Within r2SCAN, LiSbTeO6 (P-31c, no. 163) is found to have a ⟨V_Bader⟩(Li) of 3.8 Å³, a ⟨V_Bader⟩(Sb) of 9.1 Å³, a ⟨V_Bader⟩(Te) of 8.6 Å³ and a ⟨V_Bader⟩(O) of 14.7 Å³.
Within r2SCAN, Gd2GeO5 (C2/c) is found to have a ⟨V_Bader⟩(Gd) of 15.0 Å³, a ⟨V_Bader⟩(Ge) of 8.0 Å³ and a ⟨V_Bader⟩(O) of 15.8 Å³.